Simulation summary

compound	space group	system	functional	remark	result
Mn2NiAl3	P4/mmm, #123	-	HSE06	doubtful	formation energy -0.33 eV atom⁻¹
VW	P4/nmm, #129	-	r2SCAN	-	volume per atom 14.5 Å³ per atom
Mg4AsSe2Cl	I4/mmm, #139	-	r²SCAN+rVV10	-	directional harmonic mean hole mass ⟨1/mh*⟩⁻¹ 0.564 m0
Cd2PbZnSe4	I-42m, #121	-	PBEsol	-	Debye temperature (elastic) 124.5 K
Cu2GaZn3	P-4m2, #115	-	PBEsol	-	ρ(300 K) 6.2 uOhm cm
MgZnSSe	R3m	-2.4% biaxial strain in the (10-10) plane	optB86b-vdW+U	-	volume per atom 22.1 Å³ per atom
bromellite (BeO)	-	(11-20) in-plane biaxial strain of +0.75%	PBEsol	-	energy relative to the unstrained structure 0.933 meV/atom; average in-plane stress (σxx + σyy)/2 (tensile > 0) 3.673 GPa
CdAt2	P4_2/nmc, #137	-	LDA	-	frequency of the lowest Γ-point optical mode (negative values denote imaginary frequencies) 20.80 cm⁻¹
K2CdGeS4	I-4, #82	cell parameters taken from K2CdGeSe4	DD-RSH-CAM	-	computed E_gap 3.89 eV
V3WRu2	P4/mmm, #123	-	r2SCAN	-	(ρλ)_c 14.18 10⁻¹⁶ Ω m²
Ba4H4ICl3	I4mm, #107	-	PBEsol	-	CBM effective mass 0.53 m0
In2Ga5As6Sb	R3m, #160	-	PET-OMAD-S (machine-learned potential)	-	elastic stiffness constant C44 24.77 GPa; Poisson's ratio from the Hill-averaged bulk and shear moduli 0.279; calculated Vickers hardness (empirical relation) 4.455 GPa; polycrystalline longitudinal sound velocity 4.212 km s⁻¹; transverse acoustic velocity vT in polycrystalline form 2.331 km s⁻¹; Debye temperature (elastic) 264.0 K
ScAlCO	R-3m, #166	-	WC	-	computed E_gap 0.30 eV
FeIrSi8	Cmmm, #65	-	PBEsol	-	electronic density of states near the Fermi level (within about 0.2 eV) 0.299 states/eV per atom; VRH shear modulus G 67.34 GPa; Young's modulus (Voigt–Reuss–Hill average) 176.9 GPa; Poisson's ratio from the Hill-averaged bulk and shear moduli 0.314; polycrystalline longitudinal sound velocity 6.847 km s⁻¹; transverse acoustic velocity vT in polycrystalline form 3.566 km s⁻¹
Y6TeO12	R-3	-	r2SCAN	-	computed minimum direct band gap 3.845 eV
LuCoC2	Amm2, #38	[001]–[010] shear strain: +0.75%	r²SCAN+SOC	doubtful	average Fermi velocity 2.516 10⁵ m/s
Sc4Ga3N7	R-3m, #166	cell parameters taken from Sc4In3N7	r2SCAN	-	mean nearest-neighbor separation 2.277 angstrom; average distance from the Ga site to its 6 nearest neighbors 2.253 angstrom
Ni2AuAg	Fm-3m, #225	cell parameters taken from Ni2AuSn	LAK	-	magnetization M 0.30 Bohr magnetons per atom
Ag3Sc2Au2Zn	P-4m2, #115	-	r²SCAN+SOC	-	electronic density of states near the Fermi level (within about 0.2 eV) 0.434 states/eV per atom
NbTaW2Si2	Fmm2, #42	cell parameters taken from HfTaW2Si2	PBEsol	-	electron-phonon coupling constant λ 0.854; average distance an electron travels between collisions at 300 K 2.272 nm
LuZrGe	P4/nmm, #129	cell parameters taken from ScZrGe	HSE06	-	electronic density of states near the Fermi level (within about 0.2 eV) 0.437 states/eV per atom
KLiBe2P2	P-3m1, #164	-	PBEsol on HSE06 bands with spin–orbit coupling	-	isotropic average of the electron mobility at T = 300 K 37.81 cm²/Vs; electron mobility (⊥ c, 300 K) 43.63 cm²/Vs; electron mobility μe in the c direction at 300 K 26.18 cm²/Vs; μh (300 K, directional average) 43.70 cm²/Vs; basal-plane μp at 300 K 64.21 cm²/Vs; out-of-plane (c-axis) hole mobility at 300 K 2.665 cm²/Vs
NiAs-type BaO	-	-	rigid-ion Morse (force field)	-	frequency of the lowest Γ-point optical mode (negative values denote imaginary frequencies) 85.10 cm⁻¹
In4AlAs4Sb	R3m, #160	-	PBEsol	-	VRH shear modulus G 26.70 GPa; Young's modulus (Voigt–Reuss–Hill average) 68.95 GPa; elastic stiffness constant C11 96.27 GPa; elastic stiffness constant C12 37.67 GPa; elastic stiffness constant C13 31.35 GPa; elastic stiffness constant C33 102.4 GPa